First-principles data

- K₂Hf(BO₃)₂ [No. 164]: r2SCAN meta-GGA E_f -2.83 eV/atom
- NiAs-type VP: r2SCAN meta-GGA net spin moment 0.00 μB per atom
- Rb₂Mg(CO₃)₂ [No. 166]: r2SCAN meta-GGA crystal density 3.63 g/cm^3, cohesive energy (E_coh) 5.25 eV/atom
- SrZnSi [P63/mmc]: r2SCAN meta-GGA E_f -0.52 eV/atom
- Sc₂GaO₃(BO₃) [No. 12], temperature: 300: r2SCAN meta-GGA τ_4ph⁻¹/τ_tot⁻¹ for heat-carrying modes (r2SCAN-BTE, T = 300 K) 8 %, mean free path above which phonons carry half of the heat at 300 K (Boltzmann transport, r²SCAN) 32.4 nm
- Ca₃N [No. 148]: r2SCAN meta-GGA E_f -0.65 eV/atom
- LuSbO₃ [No. 160]: r2SCAN+rVV10 E_f -2.62 eV/atom
- LiInSe₂ [No. 166]: HSE06 hybrid DFT calculated electronic band gap 1.61 eV; vs experimental value: LiInSe2 (Pna21): band gap 2.85 eV
- Ba2NbO4 [I4/mmm], wavelength: 633, thickness: 10: DFT (PBEsol) lowest plasma energy E_p over electric-field directions 2.50 eV, transparency bandwidth above the lowest plasmon energy 2.11 eV, reflectivity R(λ = 633 nm) 5 %, plasmonic figure of merit −ε′/ε″ at 633 nm 0.00, CIELAB lightness 33, a* (CIE 1976 L*a*b*) -5
- Sr₃Au₂O₆ [No. 38]: r2SCAN meta-GGA crystal density 6.83 g/cm^3, formation energy with respect to competing phases 57 meV atom⁻¹, cohesive energy (E_coh) 4.50 eV/atom
- scheelite-type NaIO₄: r2SCAN meta-GGA ε(0) 8.1; vs experimental value: static permittivity 6.3 (scheelite structure, polycrystal, 298 K)
- LuAuSi [P-6m2], element: Au: PBEsol, harmonic DFT-PBEsol per-axis ⟨u²⟩^(1/2) of Au at T = 298 K 0.078 Å
- AgPbSF [P4/nmm]: r2SCAN+rVV10 net spin moment 0.00 μB per atom
- TlPbAs [P-3m1]: r2SCAN+rVV10 crystal density 9.15 g/cm^3, formation energy with respect to competing phases 8 meV atom⁻¹, cohesive energy (E_coh) 2.90 eV/atom, total DOS at the Fermi energy 0.24 per eV per atom
- PtSc₂N₂ [No. 139]: r2SCAN meta-GGA crystal density 8.38 g/cm^3, formation energy with respect to competing phases 48 meV atom⁻¹, cohesive energy (E_coh) 6.37 eV/atom, total DOS at the Fermi energy 0.08 per eV per atom
- β-TeO₃: r2SCAN, averaged at 300 K mean hole effective mass m_h* 3.607 m_0
- Ac₂Cu [No. 139]: PBEsol with the coupling to phonons γ 17.08 mJ/(mol K²)
- CuAl₂Ge₂As₅ [No. 5], gap: HSE06, wavelength: 589, thickness: 500: r2SCAN+rVV10 calculated Kane energy at the minimum direct band gap 3.98 eV
- wurtzite LiCl: time-dependent LDA main peak position of the TDDFT energy-loss function 20.5 eV
- Hf₄CNCl₄ [No. 10]: r2SCAN+rVV10 net spin moment 0.00 μB per atom
- Th₂RhAu [No. 11]: r2SCAN meta-GGA crystal density 12.72 g/cm^3, formation energy with respect to competing phases 5 meV atom⁻¹, cohesive energy (E_coh) 6.02 eV/atom, total DOS at the Fermi energy 0.83 per eV per atom
- Nb9C8 [P-31m]: DFT (PBEsol) E_f -0.66 eV/atom
- cubic MoO₃, gap: HSE06, wavelength: 589, thickness: 500: r2SCAN with independent particles and HSE06's gap, where absorption reaches 1 per μm (remark: by direct transitions alone, 1.10 eV above the indirect gap) E(α = 1 μm⁻¹) 1.94 eV
- In(SH)S [No. 156]: r2SCAN meta-GGA net spin moment 0.00 μB per atom